First-principles data

chalcopyrite CdSnP2 (I-42d) / hybrid DFT (HSE06) / net magnetic moment μ: 0.00 μ_B/atom
CsSn3Sb3 (Pnma), temperature: 300 / DFT (r2SCAN) / κph ∥ c (300 K, BTE, r2SCAN): 0.20 W/(m K)
Ti4WO11 (C2) / hybrid DFT (HSE06) / ΔHf: -2.92 eV atom⁻¹
CuAgP4 (P21) / DFT (r2SCAN) / volume per atom: 17.4 Å³/atom
Pt2InTe3 (P-3m1) / r²SCAN+rVV10 / density: 9.91 g/cm3 / energy above the lowest-energy combination of other phases: 1 meV atom⁻¹ / cohesive energy (E_coh): 4.22 eV atom⁻¹ / density of states at the Fermi level: 0.26 per eV per atom
LaB3O6 (P2_1) / hybrid DFT (HSE06) / net magnetic moment μ: 0.00 μ_B/atom
GaGe2Si2As (P2_12_12_1) / r²SCANh / calculated VBM–CBM gap: 1.75 eV
RbCu3Sc2Te5 (Cmcm) / hybrid DFT (HSE06) / calculated smallest direct band-gap energy Eg,dir: 1.08 eV
W2B (I4/mcm), (001) surface / DFT (r2SCAN) / vacuum work function: 5.02 eV
CuZnVO4 (Imma) / r²SCAN+U (remark: the magnetic order is undecided) / net magnetic moment μ: 0.00 μ_B/atom
Mg3Cu2H (I4/mmm) / DFT (r2SCAN) / volume per atom: 14.2 Å³/atom
RaSiO3 (P6_3/mmc) / DFT (r2SCAN) / net magnetic moment μ: 0.00 μ_B/atom